DFT results

MACE-MPA-0 (machine-learned potential) run on ordered TiSi₀.₅Ge₀.₅ (Pmmm, No. 47), neutral V_{Ge} defect, 32-atom cell, from the pure elements finished: energy of formation = 1.80 eV
PET-MAD-S 1.6 (machine-learned potential) run on In₂Al₅AsSb₆ (P1, No. 1), neutral V_{In} defect (site 2 of 2), 28-atom cell, from the pure elements finished: energy of formation = 2.74 eV
PBE+D3(BJ) run on MoVS₃Te (P3m1, No. 156), neutral Te_{S} defect (site 3 of 3), 24-atom cell, from the pure elements finished: energy of formation = 0.97 eV
PET-MAD-S 1.6 (machine-learned potential) run on LaScSb (I4/mmm, No. 139), neutral Sb_{Sc} defect, 30-atom cell, from the pure elements finished: energy of formation = -0.17 eV